Computed values

| Compound | Space group | Case | Functional | Remark | Result |
|---|---|---|---|---|---|
| N on Si's site near the interface of SiO2 on Si(001) (model 3) | - | d<sub>int</sub> = 7.3 Å (in Si, from interface #1) | HISS | one site in one model; the same calculation in HSE06 missed its lab check | E<sub>t</sub> − E<sub>v</sub> (+1/0), Si 0.41 eV; E<sub>t</sub> − E<sub>v</sub> (0/-1), Si 1.19 eV |
| amorphous ternary oxide containing indium and gallium in a mole ratio of 1 to 1 | - | Ga atom (bonded to 6 O; to 5 O without the defect; 2.32 Å from the defect) at interstitial H (charge -1; as a hydroxyl; nearest metals Ga at 2.3 Å, In at 2.6 Å, In at 2.7 Å, Ga at 2.7 Å and Ga at 2.7 Å) | HSE06 on r²SCAN geometries | such values missed their lab check; a learned potential made the glass; metals trap two of the electrons, and in HSE06 such forms are almost never as stable as charge +1; includes a lasting rearrangement of the glass; the sign means little, as η is near 1 | ⁷¹Ga QCC (C_Q) 12.9 MHz |
| the reaction TiCpCl3* → TiCl3* + (Cp)* on Si-terminated C54-TiSi2(111) precovered with 8.8 Si per nm² | - | 1.36 nm² cell | RPBE//rev-vdW-DF2 | - | E<sub>TS</sub> relative to the gas-phase reactant 2.42 eV |
| aqueous AlCl2(H2O)-OAl(OH)2(H2O) + OH⁻ reaction (Al–O cleavage, Al2O3 cluster model) | - | extra explicit H2O: 3, etchant: 1 mol/L, reaction type: hydrolysis | ωB97M-V/C-PCM//B3LYP-D4 | this method missed its lab check; the metal has fewer neighbors than in many solids, so may react far more easily than its film; the metal may hold too few waters; ωB97M-V's barriers on metals are below measured ones; forms with a further bridge, which can be much lower, were left out | maximum Gibbs energy rise from the reactants or any minimum to a later transition state at 25 °C 37.5 kJ/mol; log10 of the Eyring rate constant per bond (s⁻¹) at 25 °C and 1 M etchant 6.2 |
| fluorine-terminated m-HfO<sub>2</sub>(-111) with a F surface density of 18.3 nm⁻² | - | reaction HfH* + 3 F* → Hf vacancy + HfHF3(g) at a top Hf atom (originally bonded to 6 F; already out on the surface, 6.3 Å from its lattice site), reconstructed surface, 1.31 nm² cell | HSE06-D3(BJ)//r²SCAN+rVV10 | not checked against measurements; the surface has many rebuilt forms, and lower ones may exist; the surface is metastable, as it has a lower form | ΔE<sub>des</sub> of the etch product 2.33 eV |
| CH2 adsorbed on Rh(100) | - | - | optB88-vdW//rev-vdW-DF2 | the same calculation in rev-vdW-DF2 missed its lab check | ΔE<sub>form</sub> (ref. CH<sub>4</sub>(g) and H<sub>2</sub>(g)) 0.69 eV |
| Si(100)-(2×1):F with one F per dimer Si atom | - | one impact of a neutral 25 eV Ne atom, perpendicular incidence, path 1.31 Å from one Si lying 2.5 Å below the top and 0.63 Å from a second Si lying 3.9 Å below the top, slab temperature 0 K, depths referenced to the highest host atom, positive downward | r²SCAN molecular dynamics | one trajectory, not a mean | projectile kinetic energy E<sub>k</sub> at time 532.7 fs 0.14 eV |
| hydroxylated α-Al2O3(0001), with 15.3 bridging OH per nm² | - | gain peak (mostly the O-H stretch of weakly hydrogen-bonded OH bonded to two Al; the highest in wavenumber of 3 such) in the infrared difference spectrum (after less before, reacting groups only, field normal to the surface, 20 cm-1 line width) of the step Ru(dmbd)(CO)3 → Ru(dmbd)(CO)2* + CO (dmbd = 2,3-dimethylbutadiene), 1.4 nm² cell | r²SCAN+rVV10 | such values missed their lab check in r2SCAN+rVV10; the product may have lower forms | ν̃_harm 3857 1/cm |
| amorphous ternary oxide containing indium and zinc in a mole ratio of 2 to 1 | - | O atom (bonded to 2 In and 2 Zn; to 2 In and 3 Zn without the defect; 3.72 Å from the defect) at interstitial H (charge -1; as a hydroxyl; nearest metals In at 2.4 Å, In at 2.6 Å, Zn at 2.7 Å, Zn at 2.7 Å and In at 2.8 Å) | HSE06 on r²SCAN geometries | such values missed their lab check; a learned potential made the glass; it may ionize in a larger cell; metals trap two of the electrons, and in HSE06 such forms are almost never as stable as charge +1 | ¹⁷O quadrupolar coupling constant C_Q -1.98 MHz |
| B4 zinc monoxide | - | Te-for-O substitution (TeO), total magnetization (μB): 0 for q = +2, 1 for q = +1 | DD-r²SCAN | a lower electronic state was found; such values missed their lab check | lattice relaxation energy in charge state +2, starting from the relaxed structure of charge state +1 1.42 eV; lattice relaxation energy in charge state +1, starting from the relaxed structure of charge state +2 2.01 eV |
| α-quartz silicon(IV) oxide | P3<sub>2</sub>21, no. 154 | Na–B defect pair (Na<sub>i</sub>–B<sub>Si</sub>), charge +1, spin 1/2, about C1 symmetry, nucleus: Si with 4 O at 1.59 to 1.67 Å, 1.67 Å from the atom with the most spin | HSE | not fully relaxed; the isotropic part lacks core polarization | ²⁹Si Fermi contact term 34.5 MHz; anisotropic HF interaction constant b for ²⁹Si (defined by A∥ = a + 2b) -0.79 MHz |
| shorted metal-ferroelectric-metal structure of Pca2_1 ZrO<sub>2</sub>(111) with Ru(0001) as top and bottom electrodes | - | 6 cation planes thick, hcp Ru strained to fit the film, abrupt single-domain model, polarization counted from cubic fluorite, with 1/2 O added and 1/2 H added for each outermost cation at its top interface, polarized toward the top interface | PBEsol on r²SCAN+rVV10 geometries | the same calculation in HSE06 missed its lab check | electron barrier height for polarization directed away from the interface 1.45 eV; n-type SBH (polarization into the interface) 1.98 eV; p-type Schottky barrier with polarisation pointing away from the interface 2.39 eV; hole barrier Φ<sub>h</sub> at the interface with positive bound polarization charge 1.85 eV |
| short-circuited Rh(001)/PbZr<sub>0.5</sub>Ti<sub>0.5</sub>O<sub>3</sub>(001)/Rh(001) capacitor with a tetragonal P4mm film | - | 16 cation planes thick, ending in (Zr,Ti)O2 below and PbO above, ordered alloy, fcc Rh strained to fit the film, single domain, polarized toward the top interface | TASK on r²SCAN+rVV10 geometries | the same calculation in HSE06 missed its lab check; the electrode is strained by up to 6.0% | electron barrier height for polarization directed away from the interface 1.80 eV; n-type SBH (polarization into the interface) 1.44 eV; p-type Schottky barrier with polarisation pointing away from the interface 1.61 eV; hole barrier Φ<sub>h</sub> at the interface with positive bound polarization charge 1.97 eV |
| IrAl | Pm-3m, no. 221 | free-standing [111] NW (diameter 2 nm), 122 atoms/cell, cell formula Al<sub>61</sub>Ir<sub>61</sub> | r²SCAN | - | electronic density of states at the Fermi energy, N(E<sub>F</sub>) 0.191 states/(eV atom) |
| amorphous In-Ga-Zn-O (In:Ga:Zn = 2:1:3) | - | O atom (bonded to 2 In and 2 Zn; 2.61 Å from the defect) at an O vacancy holding one H (charge +1; as H on metal; the missing O was bonded to 4 In; nearest metals In at 2.1 Å, In at 2.2 Å, In at 2.4 Å, In at 2.7 Å and Zn at 3.0 Å) | r²SCAN | not checked against measurements; a learned potential made the glass; without the cell's charged background, about 0.2 eV higher per unit of positive charge; with the core hole its sign may differ | initial-state O 1s core-level binding energy shift relative to the O average in the defect-free film -0.39 eV; initial-state O 1s core-level binding energy shift relative to the same atom in the defect-free structure 0.27 eV |
| 4H-SiC | P63mc | Sc on Si's site next to interstitial H, in its lowest form at each charge | HSE | not checked against measurements | minimum principal component of the elastic dipole tensor for q = 0 (positive = expansive) 12.0 eV; second-largest principal component of the elastic dipole tensor for charge state 0 (positive if the defect expands the lattice) 16.9 eV; largest principal value of the elastic dipole tensor in charge state 0 (positive for lattice expansion) 18.4 eV |
| SiH3SiHSiH3 adsorbed on Si-terminated Mo3Si(110) precovered with 8.9 Cl per nm² | - | 1.35 nm² cell | rev-vdW-DF2 | the layer rearranges into a higher form than its reference, and a lower one may exist | shortest bond from adsorbate Si to surface Si 2.46 Å; shortest Si–Mo bond length between adsorbate and surface 2.65 Å; shortest H–Mo bond length between adsorbate and surface 1.89 Å; d<sub>max</sub>(Si-H) within the adsorbate 1.63 Å; longest Si-Si bond length in the adsorbate 2.45 Å |
| Al(111) (clean surface) | - | ordered monolayer of the sulfonic acid C18H38O3S (R-SO3H → RSO3* + ½ H2, R = octadecyl), 4.84 molecules per square nanometre, with 1 in the computational cell | rev-vdW-DF2 | not checked against measurements | substrate work function before coating 4.32 eV |
| niobium disilicide | P6<sub>2</sub>22, no. 180 | Zr-for-Nb substitution (ZrNb) | r²SCAN | not checked against measurements | dissolution energy of Zr with elemental bulk Zr and Nb as reference states 0.18 eV |
| wurtzite aluminium nitride | P6<sub>3</sub>mc, no. 186 | vacancy–Si defect pair (VN–SiAl), charge -3, spin 1/2, about Cs symmetry, nucleus: Al with 3 N at 1.91 to 1.93 Å and 1 Si at 2.35 Å, 2.35 Å from the atom with the most spin | HSE | the isotropic part lacks core polarization | ²⁷Al principal hyperfine constant A<sub>ii</sub> (smallest in magnitude) -26.0 MHz; aluminum-27 A-tensor principal value ranked second by magnitude -29.8 MHz; aluminum-27 A-tensor principal value with the largest magnitude -31.1 MHz |
| zinc blende Al0.75Sc0.25N with Ti on 8.33% of the cation sites and C on 8.33% of the anion sites | - | stress-free, one quasi-random Al32Sc12Ti4C4N44 cell | HSE06 on r²SCAN+rVV10 geometries | not checked against measurements | valence band edge relative to the wurtzite VBM, with levels aligned at the anions -0.28 eV; conduction band minimum relative to that of the wurtzite phase, anion-aligned -0.62 eV |
| ZB gallium monoarsenide | - | Be hopping between interstitial positions, path: the lowest for long-range travel, charge +2 | r²SCAN | - | activation energy for migration 0.74 eV |
| transition state in the aqueous oxidation of the Si-H bond of SiH3-H by H2SO5 | - | 3 further explicit waters, etchant at 1 mol/L, its parts already together, one-step oxidation; at this point: Si-O forms, H-O forms, Si-H breaks, O-O breaks and 2 H transfers | ωB97M-V/SMD//B3LYP-D4 | probably too high, as this functional overestimates saddles with a long O-O bond | Si–H(leaving group) Wiberg bond index 0.59; IAO partial charge of the central Si 0.68 e; IAO charge on the leaving H -0.01 e; Wiberg index for the partially formed Si-O bond 0.12 |
| baddeleyite (zirconium oxide) | - | Ge–C defect pair (GeZr–CO), charge +1, spin 1/2, on the O site with 4 Zr at a mean 2.21 Å, about C1 symmetry, nucleus: Zr with 7 O at 2.01 to 2.43 Å, 3.39 Å from the atom with the most spin | PBEsol on HSE06 geometries | this charge is never the stable one; the isotropic part lacks core polarization | Zr-91 spin-dipolar hyperfine constant A<sub>dip</sub> (A∥ = A<sub>iso</sub> + 2A_dip) -2.02 MHz |